Simulation summary

1. monoclinic lithium triniobate (LiNb₃O₈) [P2₁/c, #14]: r²SCAN vibrational free energy (50 K) 70 meV/atom, vibrational free energy (100 K) 69 meV/atom, vibrational free energy (200 K) 61 meV/atom, vibrational free energy (298 K) 46 meV/atom, vibrational free energy (600 K) -35 meV/atom, vibrational free energy (1000 K) -198 meV/atom
2. tetragonal ordered Sr₀.₅Ca₀.₅O [I4₁/amd, #141]: r²SCAN vibrational free energy (50 K) 47 meV/atom, vibrational free energy (100 K) 45 meV/atom, vibrational free energy (200 K) 34 meV/atom, vibrational free energy (298 K) 13 meV/atom, vibrational free energy (600 K) -91 meV/atom, vibrational free energy (1000 K) -286 meV/atom
3. TlSmS2 [R-3m]: r2SCAN+rVV10 vibrational free energy (50 K) 25 meV/atom, vibrational free energy (100 K) 18 meV/atom, vibrational free energy (200 K) -8 meV/atom, vibrational free energy (298 K) -45 meV/atom, vibrational free energy (600 K) -201 meV/atom, vibrational free energy (1000 K) -469 meV/atom
4. CdCl2-type NiCl2 [R-3m]: r2SCAN+U+rVV10 vibrational free energy (50 K) 36 meV/atom, vibrational free energy (100 K) 34 meV/atom, vibrational free energy (200 K) 19 meV/atom, vibrational free energy (298 K) -7 meV/atom, vibrational free energy (600 K) -127 meV/atom, vibrational free energy (1000 K) -346 meV/atom
5. tetragonal Zr₃Ba₄O₁₀ [I4/mmm, #139]: r²SCAN vibrational free energy (50 K) 50 meV/atom, vibrational free energy (100 K) 47 meV/atom, vibrational free energy (200 K) 33 meV/atom, vibrational free energy (298 K) 9 meV/atom, vibrational free energy (600 K) -101 meV/atom, vibrational free energy (1000 K) -304 meV/atom
6. bcc rubidium: r²SCAN (remark: At 298 K the displacement of Rb is too large for harmonic theory to hold) vibrational free energy (50 K) -2 meV/atom, vibrational free energy (100 K) -23 meV/atom, vibrational free energy (200 K) -82 meV/atom, vibrational free energy (298 K) -153 meV/atom, vibrational free energy (600 K) -416 meV/atom, vibrational free energy (1000 K) -826 meV/atom
7. cubic VTi₇N₈ [Fm3̄m, #225]: r²SCAN vibrational free energy (50 K) 73 meV/atom, vibrational free energy (100 K) 73 meV/atom, vibrational free energy (200 K) 67 meV/atom, vibrational free energy (298 K) 55 meV/atom, vibrational free energy (600 K) -18 meV/atom, vibrational free energy (1000 K) -169 meV/atom
8. monoclinic C₄H₁₄Al₂N₂O₁₀P₂ [P2₁/c, #14]: r2SCAN+rVV10 vibrational free energy (50 K) 200 meV/atom, vibrational free energy (100 K) 199 meV/atom, vibrational free energy (200 K) 195 meV/atom, vibrational free energy (298 K) 187 meV/atom, vibrational free energy (600 K) 143 meV/atom, vibrational free energy (1000 K) 47 meV/atom